When an In atom (bonded to 5 O; 3.48 Å from the defect) at an O vacancy holding one H (charge +1; as H on metal; the missing O was bonded to 2 In and 2 Zn; nearest metals Zn at 2.0 Å, Zn at 2.0 Å, In at 2.1 Å, Zn at 3.2 Å and Ga at 3.3 Å) in a-InGaZnO4 (cooling rate 270 K/ps) is calculated with HSE06 on r2SCAN geometries (remark: such values missed their lab check, which had only other elements; a learned potential made the glass; includes a lasting rearrangement of the glass), the quadrupole coupling C_Q of ¹¹⁵In is -202 MHz. When Cl on O's site next to Ge on Zr's site in monoclinic ZrO2 (P21/c) (charge +1, on the O site with 3 Zr at 2.05 to 2.16 Å, atom: Ge with 5 O at 1.83 to 1.96 Å and 1 Cl at 2.32 Å, part of the defect) is calculated with r2SCAN, the Bader charge of Ge (ground state) is 2.46 e.